| formula | symmetry | theory | result | expt. |
|---|---|---|---|---|
| RuGe2 | C2/m | r2SCAN | crystal density 8.75 g/cc; ΔE vs. competing phases 46 meV/atom; cohesive energy per atom 4.90 eV per atom | - |
| olivine-type Ca₂GeS₄ | - | r2SCAN | crystal density 2.63 g/cc; ΔE vs. competing phases -30 meV/atom; cohesive energy per atom 4.43 eV per atom | density 2.66 g/cm³ (orthorhombic, calculated from X-ray cell) |
| Ta₃RhGe₂C | P3m1, no. 156 | r2SCAN | crystal density 12.68 g/cc; ΔE vs. competing phases 246 meV/atom; cohesive energy per atom 6.71 eV per atom; electronic density of states at the Fermi level N(EF) 0.62 per eV per atom | - |
| olivine-type Ca₂SnS₄ | - | r2SCAN | crystal density 2.90 g/cc; ΔE vs. competing phases 1 meV/atom; cohesive energy per atom 4.35 eV per atom | density 2.9256 g/cm³ (orthorhombic, calculated from X-ray cell) |
| Al₃SbP₂ | P-4m2, no. 115 | r2SCAN+rVV10 | crystal density 3.18 g/cc; ΔE vs. competing phases 63 meV/atom; cohesive energy per atom 4.03 eV per atom | - |
| SmUN₂ | R-3m, no. 166 | r2SCAN | crystal density 11.23 g/cc; ΔE vs. competing phases 25 meV/atom; electronic density of states at the Fermi level N(EF) 0.41 per eV per atom | - |
| cubic Laves phase YbIr₂ | - | r2SCAN | crystal density 17.40 g/cc; electronic density of states at the Fermi level N(EF) 2.16 per eV per atom | - |
| SbTe2 | C2/m | r2SCAN+D4 | crystal density 6.19 g/cc; ΔE vs. competing phases 51 meV/atom; electronic density of states at the Fermi level N(EF) 0.12 per eV per atom | - |